DFT results

crystal & symmetry & case & functional & remark & net magnetic moment μ [μB per atom] \\
\hline
In₃Pt₁₂Fe & P4/mmm & - & HSE06 hybrid DFT & - & 0.45 \\
In₅ReCe & P4/mmm & - & DFT (PBEsol) & - & 0.09 \\
NiKSbBr₂Cl₄ & C2 & - & PBEsol+SOC & - & 0.22 \\
CrAg5P & P4/mmm & - & DFT (PBEsol) & not the ground state & 0.64 \\
D022 Pd₃V & I4/mmm & - & LDA+SOC & - & 0.01 \\
PtVTiS₆ & Cm & (010) plane strained biaxially by -1% & BEEF-vdW & - & 0.11 \\
Al₃NiMn₂ & P4/mmm & - & SOGGA & - & 0.70 \\
Ni₅CoFe & Imm2 & - & DFT (PBEsol) & - & 1.03 \\
CuDyOSe & P4/nmm & (100) plane strained biaxially by -2.25% & mBEEF & - & 1.24 \\
Fe2Co2Cu5Au3 & Cm & - & DFT (PBEsol) & - & 0.74 \\
Ga₃Co₆Fe & P2₁/m & +1.5% axial strain in the [100] direction & HSE06 hybrid DFT & - & 1.21 \\
Zn₃NiMn₂ & P4/mmm & - & LAK & - & 1.24 \\